## K$_{2}$ZrTiO$_{6}$ (Cm)
DD-r²SCANH results
computed band gap: 4.89 eV